{"compound": "Ge on Ga's site near the interface of amorphous HfO2 on amorphous InGa3Zn2O8", "system": "0.6 Å into the amorphous InGa3Zn2O8 from interface 2, at a site bonded to 4 O", "method": "HISS", "remark": "one site in one model; shallow levels aren't counted; includes a wider rearrangement of the stack", "charge state stable throughout the band gap of amorphous InGa3Zn2O8 [e]": 1}